DFT results

HSE06 on r2SCAN geometries run on amorphous InGaO_x (In/Ga = 2/1), O atom (bonded to 1 In and 2 Ga; 2.72 Å from the defect) at interstitial H (charge +1; as a hydroxyl; nearest metals Ga at 2.4 Å, Ga at 2.4 Å, Ga at 2.4 Å, In at 2.8 Å and In at 2.9 Å) (remark: such values missed their lab check; a learned potential made the glass) finished: C_Q(¹⁷O) = 5.69 MHz
r2SCAN meta-GGA run on amorphous InGaZnO4 of low density (5.53 g/cm³), O atom (bonded to 1 In and 2 Ga; 2.85 Å from the defect) at an O vacancy (charge 0; the missing O was bonded to 2 In and 2 Ga; nearest metals Ga at 1.8 Å, In at 1.9 Å, Ga at 2.4 Å, In at 2.6 Å and Ga at 3.4 Å) (remark: such values missed their lab check; a learned potential made the glass) finished: C_Q(¹⁷O) = 5.58 MHz, electric field gradient asymmetry parameter = 0.48